DFT results

formula & space group & functional & result \\
\hline
YCoGa & Pnma & r2SCAN meta-GGA & principal component of the electric field gradient at the gallium site 4.66 ×10²¹ V/m²; η of the EFG at Ga 0.14; Ga quadrupolar coupling constant C$_{Q}$ (absolute value) 19.3 MHz; highest Ga NQR frequency 9.66 MHz \\
BaPdThTe$_{3}$ & Cmcm, #63 & r2SCAN+rVV10 & first-neighbor distance r(Pd–Te) 2.74 Å; first-neighbor distance r(Th–Te) 3.07 Å; first-neighbor distance r(Ba–Te) 3.42 Å \\
La$_{5}$ScMg$_{4}$ & P4/mmm, #123 & r2SCAN meta-GGA & total magnetic moment per atom 0.01 μB/atom \\
Re2O4Cl5 & P-1 & r2SCAN+rVV10 & avg. Bader vol. (Re) 11.9 Å³; avg. Bader vol. (O) 16.4 Å³; avg. Bader vol. (Cl) 28.7 Å³ \\
C21H17NO & P21 & r2SCAN+rVV10 & 2p-projected electron count per N site in the occupied bands 3.1; DOS-weighted average of E − E$_{VBM}$ over occupied N 2p states -4.35 eV \\
MgTi$_{2}$S$_{4}$ & C2/m, #12 & r2SCAN meta-GGA & (ρλ)_max (worst transport axis) 157 ×10⁻¹⁶ Ω m²; current spin polarization 93 % \\
NbRhSn & F$\bar{4}$3m, #216 & HSE06 hybrid DFT & theoretical VBM–CBM gap 1.31 eV \\
BaPt(BO$_{3}$)$_{2}$ & R$\bar{3}$, #148 & r2SCAN meta-GGA & bulk elastic modulus 120 GPa \\
Nb$_{5}$Ru$_{6}$Ge & Immm, #71 & r2SCAN meta-GGA & real part of the relative permittivity at 633 nm 11; imaginary part of the relative permittivity at 633 nm 35 \\
Ag$_{2}$Zn$_{3}$Ga$_{8}$ & Cmmm, #65 & r2SCAN meta-GGA & ⟨q$_{Bader}$⟩(Ag) -0.37 e; ⟨q$_{Bader}$⟩(Zn) 0.00 e; ⟨q$_{Bader}$⟩(Ga) 0.09 e \\
AgFeCl$_{3}$ & C2/m, #12 & r2SCAN+U+rVV10 shifted to the HSE06 gap & photon energy hν at the 1 per micron onset of direct absorption 3.78 eV; theoretical absorption edge offset above E$_{g}$ 0.30 eV; photon energy hν at the 10 per micron onset of direct absorption 4.11 eV; direct absorption coefficient at 589 nm 0.00 per μm; ideal solar cell efficiency η (thickness L = 0.5 μm, direct absorption) 0.7 % \\
RbPTeO$_{5}$ & P$\bar{1}$, #2 & r2SCAN shifted to the HSE06 gap & long-wavelength refractive index 1.74; clamped-ion dielectric permittivity ε(∞) 3.03; real part of the complex refractive index at 589 nm 1.77; double refraction at long wavelengths 0.142; Δn(589 nm) 0.159; Abbe's number 36 \\
Cu$_{6}$TaVSe$_{8}$ & P$\bar{4}$m2, #115 & r2SCAN meta-GGA & m$_{e}$* 1.70 m_e \\
Nb$_{4}$ZnC$_{2}$S & P$\bar{6}$m2, #187 & r2SCAN meta-GGA & lightness (L*) 75; CIELAB a* (+ red, − green) 5; b* (CIELAB color) -1; C* (CIELAB color) 5 \\
SnWO$_{4}$ & P2$_{1}$3, #198 & r2SCAN meta-GGA & K/μ 1.12; longitudinal sound velocity 2.63 km s⁻¹; transverse elastic wave velocity v$_{t}$ 1.68 km s⁻¹; mean sound speed 1.85 km s⁻¹; Debye temperature θ$_{D}$ 216 K; theoretical minimum κ$_{L}$ 0.51 W m-1 K-1 \\
Y$_{12}$Co$_{6}$Bi & Im$\bar{3}$, #204 & r2SCAN meta-GGA & 6p-projected electron count per Bi site in the occupied bands 3.9; centroid of the occupied Bi 6p PDOS (E$_{F}$ = 0) -3.00 eV \\
Nd$_{3}$CuSiS$_{7}$ & P6$_{3}$, #173 & r2SCAN shifted to the HSE06 gap & n$_{o}$(589 nm) 2.74; refractive index along the c axis at 589 nm 2.62 \\
Ca5Ga2Al & I4/mcm & r2SCAN meta-GGA & hydrostatic bulk modulus 32.4 GPa \\
CaLa2GaN & P4/mmm & r2SCAN+rVV10 & shear elastic modulus 46.3 GPa; Young's modulus 113 GPa; Poisson's ratio 0.22; theoretical density 5.40 g/cm3; hydrostatic bulk modulus 68.3 GPa; universal anisotropy index (5G_V/G$_{R}$ + K$_{V}$/K$_{R}$ − 6) 0.05 \\
Dy3S2Cl5 & Pnma & r2SCAN meta-GGA & 5d-projected electron count per Dy site in the occupied bands 1.7; 3p-projected electron count per S site in the occupied bands 4.7; DOS-weighted average of E − E$_{VBM}$ over occupied S 3p states -1.27 eV; 3p-projected electron count per Cl site in the occupied bands 5.4; DOS-weighted average of E − E$_{VBM}$ over occupied Cl 3p states -2.75 eV \\
Sc$_{2}$Pt$_{2}$GaAl$_{3}$ & Cm, #8 & r2SCAN meta-GGA & interband contribution to ε$_{2}$ at 3 eV 12; interband contribution to ε$_{2}$ at 5 eV 9.6 \\
distorted perovskite SrHfS$_{3}$ & - & r2SCAN meta-GGA & slope of E$_{g}$ versus pressure -13.5 meV/GPa; theoretical V(dE_g/dV) 1.06 eV; theoretical direct-gap volume deformation potential a$_{V}$ 1.06 eV; hydrostatic bulk modulus 78.2 GPa \\
Cs$_{2}$Pa$_{3}$PuO$_{12}$ & R$\bar{3}$m, #166 & r2SCAN meta-GGA & total magnetic moment per atom 0.00 μB/atom \\
Nb5B2P & I4/mcm & r2SCAN meta-GGA & interband contribution to ε$_{2}$ at 3 eV 17; interband contribution to ε$_{2}$ at 5 eV 13 \\